Simulation summary

trigonal Sn₂Pb₄SeTe₅ in P3m1 | DFT (LDA) (remark: doubtful: the gap is so narrow that the bands may be inverted) | effective mass of electrons: 0.12 mₑ
orthorhombic SnBa₂OS₃ in Immm | DFT-PBEsol | effective mass of electrons: 0.30 mₑ